H-covered GaN(0001) surface, reaction H* + H* → H2(g) (recombinative desorption) at two neighbouring top atoms (Ga-H and Ga-H), H on 3 of every 4 surface atoms, 1.05 nm² slab cell by transition-state theory on HSE06-D3(BJ)//r2SCAN+rVV10 (remark: r2SCAN+rVV10 missed its lab check on barriers) => decadic logarithm of the kinetic constant for passing over the barrier, k in s⁻¹, at 700 °C 0.7, decadic logarithm of the kinetic constant for passing over the barrier, k in s⁻¹, at 900 °C 3.1, decadic logarithm of the kinetic constant for passing over the barrier, k in s⁻¹, at 1100 °C 4.8
otherwise clean Ge(001)-2×1, reaction SiH2Cl* → SiH2* + Cl* (decomposition of an adsorbed fragment; the group's Cl moves to a surface Ge atom that is bonded to its site, and its Si atom bonds to a surface Ge atom that is bonded to its site) at neighbouring atoms of two dimers in one row (Ge-SiH2Cl and Ge-Cl), 2.56 nm² cell by transition-state theory on RPBE//r2SCAN+rVV10 (remark: r2SCAN+rVV10 missed its lab check on barriers) => decadic logarithm of the kinetic constant for passing over the barrier, k in s⁻¹, at 300 °C 6.2, decadic logarithm of the kinetic constant for passing over the barrier, k in s⁻¹, at 400 °C 7.2, decadic logarithm of the kinetic constant for passing over the barrier, k in s⁻¹, at 500 °C 7.8
hydroxylated α-cristobalite SiO2(101) with 4.9 single silanols per nm², reaction In-O-H* + Hf(NMe2)4 → In-O-Hf(NMe2)3* + HNMe2 (next cycle's ligand exchange; following O-H* + InMe3 → O-InMe2* + CH4 and then O-InMe2* + H2O → O-InMe(OH)* + CH4 and then O-InMe(OH)* + H2O → O-In(OH)2* + CH4; the grafted In is bonded to one O and one OH of the surface), 1.63 nm² surface cell by transition-state theory on rev-vdW-DF2//r2SCAN+rVV10 (remark: r2SCAN+rVV10 missed its lab check on barriers; a barrierless path may exist; a lower path may exist; the products lie above the transition state) => log10 of the rate coefficient in s⁻¹ for crossing the barrier out of the adsorbed state at 100 °C 7.4, log10 of the rate coefficient in s⁻¹ for crossing the barrier out of the adsorbed state at 200 °C 8.4, log10 of the rate coefficient in s⁻¹ for crossing the barrier out of the adsorbed state at 300 °C 9.1, log10 of the rate coefficient in s⁻¹ for crossing the barrier out of the adsorbed state at 400 °C 9.6
H-covered Si(111) with one adatom bound to each topmost Si, etch step (*Si)GeH(OH)2 → *Si(OH) + GeH(OH)(g) (GeH(OH) leaving), 1.15 nm² surface cell by transition-state theory on HSE06-D3(BJ)//r2SCAN+rVV10 with a CCSD(T) cluster correction (remark: r2SCAN+rVV10 missed its lab check on barriers) => lg(k/s⁻¹) for surmounting the energy barrier at 25 °C -9.6, lg(k/s⁻¹) for surmounting the energy barrier at 250 °C -0.1, lg(k/s⁻¹) for surmounting the energy barrier at 600 °C 5.0
AlN (10-10) surface, OH:Al = 1:1 and H:N = 1:1 in the top layer, OH on Al and H on N, reaction O-H* + HfCl4 → O-HfCl3* + HCl (first ligand exchange), 0.93 nm² surface cell by transition-state theory on rev-vdW-DF2//r2SCAN+rVV10 (remark: r2SCAN+rVV10 missed its lab check on barriers; a lower path may exist) => log10 of the rate coefficient in s⁻¹ for crossing the barrier out of the adsorbed state at 100 °C -2.1, log10 of the rate coefficient in s⁻¹ for crossing the barrier out of the adsorbed state at 200 °C 1.0, log10 of the rate coefficient in s⁻¹ for crossing the barrier out of the adsorbed state at 300 °C 3.0, log10 of the rate coefficient in s⁻¹ for crossing the barrier out of the adsorbed state at 400 °C 4.5
amorphous InGaZnO4 with 6.9 OH per nm², reaction O-GaCl2* + H2O → O-GaCl(OH)* + HCl (co-reactant's ligand exchange; following O-H* + GaCl3 → O-GaCl2* + HCl; the grafted Ga is bonded to one O and one OH of the surface), 1.16 nm² cell by transition-state theory on rev-vdW-DF2//r2SCAN+rVV10 (remark: r2SCAN+rVV10 missed its lab check on barriers; one patch of a glass that a learned potential made; the barrier may be largely the molecule's release from another site; the products lie above the transition state) => common logarithm of the rate coefficient in s⁻¹ for reaction from the adsorbed state at T = 300 °C 5.0, common logarithm of the rate coefficient in s⁻¹ for reaction from the adsorbed state at T = 400 °C 6.3
β-Si3N4(0001) with 6.0 F and 6.0 NH per nm², etch step (*N)2(*NH)SiF + HF(g) + HF(g) → (*N)2SiF2···*NH2 + HF(g) (HF adding across the Si-N back bond (to *NH), with a second HF as the proton's relay), 1.50 nm² cell by transition-state theory on r2SCAN+rVV10 (remark: this method missed its lab check on barriers; a lower path may exist) => common logarithm of the rate coefficient in s⁻¹ for crossing the barrier from the adsorbed state at 25 °C -4.7, common logarithm of the rate coefficient in s⁻¹ for crossing the barrier from the adsorbed state at 250 °C 1.6, common logarithm of the rate coefficient in s⁻¹ for crossing the barrier from the adsorbed state at 600 °C 4.8
Si0.5Ge0.5(100)-(2×1), with one H on each dimer atom, reaction Si-H* + SiH2Cl2 → Si-SiH2Cl* + HCl (ligand exchange on a hydrogen-ended surface), 1.22 nm² cell by transition-state theory on r2SCAN+rVV10 (remark: not checked against measurements; one random arrangement of the alloy) => log10 of the rate coefficient in s⁻¹ for crossing the barrier out of the adsorbed state at 300 °C -2.9, log10 of the rate coefficient in s⁻¹ for crossing the barrier out of the adsorbed state at 400 °C -0.5
clean ZnO(10-10) (wurtzite), reaction WF6 → WF5* + F* (dissociative adsorption), 1.34 nm² surface cell by transition-state theory on HSE06-D3(BJ)//r2SCAN+rVV10 (remark: r2SCAN+rVV10 missed its lab check on barriers) => log10 of the rate coefficient in s⁻¹ for crossing the barrier out of the adsorbed state at 100 °C 8.9, log10 of the rate coefficient in s⁻¹ for crossing the barrier out of the adsorbed state at 200 °C 9.8, log10 of the rate coefficient in s⁻¹ for crossing the barrier out of the adsorbed state at 300 °C 10.4, log10 of the rate coefficient in s⁻¹ for crossing the barrier out of the adsorbed state at 400 °C 10.8
Re(0001) whose terrace holds 1.0 Br atoms per nm², etch step *ReBr2 + *Br → ReBr3(g) (the Re is an adatom, and takes Br from the terrace), 1.05 nm² surface cell by transition-state theory on RPBE//r2SCAN+rVV10 (remark: not checked against measurements; the products lie above the transition state) => log10 k (k in s⁻¹) at 25 °C, starting from an intermediate -9.8, log10 k (k in s⁻¹) at 250 °C, starting from an intermediate -0.2, log10 k (k in s⁻¹) at 600 °C, starting from an intermediate 4.9
clean Si(001)-2×1, with its top layer of Sb, reaction In (adatom) + Sb (top layer) → In (top layer) + Sb (adatom) (an adatom's exchange into the top layer), 2.36 nm² cell by transition-state theory on r2SCAN+rVV10 (remark: not checked against measurements; its electronic state is in doubt) => decadic logarithm of the kinetic constant for passing over the barrier, k in s⁻¹, at 400 °C 3.3, decadic logarithm of the kinetic constant for passing over the barrier, k in s⁻¹, at 600 °C 5.3, decadic logarithm of the kinetic constant for passing over the barrier, k in s⁻¹, at 800 °C 6.5, decadic logarithm of the kinetic constant for passing over the barrier, k in s⁻¹, at 1000 °C 7.3
Ir(111) surface, no adsorbates or surface termination groups, reaction OH* → O* + H* (ligand's decomposition on a metal; following H2O → OH* + H), 1.02 nm² surface cell by transition-state theory on r2SCAN+rVV10 => decadic logarithm of the kinetic constant for passing over the barrier, k in s⁻¹, at 100 °C 1.3, decadic logarithm of the kinetic constant for passing over the barrier, k in s⁻¹, at 200 °C 3.7, decadic logarithm of the kinetic constant for passing over the barrier, k in s⁻¹, at 300 °C 5.4, decadic logarithm of the kinetic constant for passing over the barrier, k in s⁻¹, at 400 °C 6.5
hydroxylated monoclinic ZrO2(-111), with 4.5 bridging OH per nm², reaction O-Zr(NMe2)3* + O3 → O-Zr(NMe2)2(NMeCH2-OOOH)* (oxidant's insertion; following O-H* + Zr(NMe2)4 → O-Zr(NMe2)3* + HNMe2; the grafted Zr is bonded to two O of the surface), 1.33 nm² cell by transition-state theory on r2SCAN+rVV10 (remark: not checked against measurements; a higher saddle may lie on the way; a lower path may exist; an electron probably moves on adsorption; one determinant describes ozone poorly; the surface has already gained unpaired spins) => log10 of the rate coefficient in s⁻¹ for crossing the barrier out of the adsorbed state at 100 °C -3.0, log10 of the rate coefficient in s⁻¹ for crossing the barrier out of the adsorbed state at 200 °C 0.6, log10 of the rate coefficient in s⁻¹ for crossing the barrier out of the adsorbed state at 300 °C 2.9, log10 of the rate coefficient in s⁻¹ for crossing the barrier out of the adsorbed state at 400 °C 4.6
otherwise clean Si(001)-2×1 with one Sn atom occupying the closest equivalent top site that is not bonded to the site, reaction Cl* + H* → HCl(g) (recombinative desorption) at neighbouring atoms of two dimers in one row (Si-Cl and Si-H), 2.36 nm² surface cell by transition-state theory on HSE06-D3(BJ)//r2SCAN+rVV10 (remark: r2SCAN+rVV10 missed its lab check on barriers; a state with two lone dangling bonds may have a lower, spin-polarized form; the products lie above the transition state; the saddle may be that of another motion) => decadic logarithm of the kinetic constant for passing over the barrier, k in s⁻¹, at 400 °C -2.6, decadic logarithm of the kinetic constant for passing over the barrier, k in s⁻¹, at 600 °C 1.3, decadic logarithm of the kinetic constant for passing over the barrier, k in s⁻¹, at 800 °C 3.9, decadic logarithm of the kinetic constant for passing over the barrier, k in s⁻¹, at 1000 °C 5.6
otherwise H-passivated 4H-SiC(11-20), reaction NH2* → NH* + H* (decomposition of an adsorbed fragment; the group's H moves to a surface C atom that is bonded to its site) at two bonded surface atoms (Si-NH2 and bare C), 1.07 nm² surface cell by transition-state theory on RPBE//r2SCAN+rVV10 (remark: r2SCAN+rVV10 missed its lab check on barriers) => decadic logarithm of the kinetic constant for passing over the barrier, k in s⁻¹, at 1100 °C 5.5, decadic logarithm of the kinetic constant for passing over the barrier, k in s⁻¹, at 1350 °C 6.7, decadic logarithm of the kinetic constant for passing over the barrier, k in s⁻¹, at 1600 °C 7.5
clean Si(001)-2×1 whose outermost atomic layer is As, reaction N (adatom) + As (top layer) → N (top layer) + As (adatom) (an adatom's exchange into the top layer), 2.36 nm² surface cell by transition-state theory on rev-vdW-DF2//r2SCAN+rVV10 (remark: not checked against measurements) => log10 k (s⁻¹) for barrier crossing starting from an intermediate, 400 °C 8.5, log10 k (s⁻¹) for barrier crossing starting from an intermediate, 600 °C 9.4, log10 k (s⁻¹) for barrier crossing starting from an intermediate, 800 °C 10.1, log10 k (s⁻¹) for barrier crossing starting from an intermediate, 1000 °C 10.5